DFT results

| Formula | Symmetry | Method | Result |
|---|---|---|---|
| MgNi$_{2}$Pd$_{8}$ | P-1 | DFT-r2SCAN | magnitude of e²qQ/h at the Ni site 6.61 MHz; max. NQR freq. (Ni) 3.62 MHz |
| Rb$_{3}$CaMn$_{2}$Br$_{9}$ | P-3m1 | r2SCAN+U+rVV10 | magnitude of e²qQ/h at the Mn site 0.684 MHz; max. NQR freq. (Mn) 0.205 MHz |
| Rh$_{8}$GeSb$_{2}$ | Immm | DFT-r2SCAN | magnitude of e²qQ/h at the Sb site 135 MHz; max. NQR freq. (Sb) 37.7 MHz |
| CaCoF$_{4}$ | I4/mcm | r2SCAN+U | magnitude of e²qQ/h at the Co site 78.1 MHz; max. NQR freq. (Co) 16.7 MHz; fluorine electric field gradient (V$_{zz}$) 4.45 ×10²¹ V/m²; η$_{Q}$(F) 0.10 |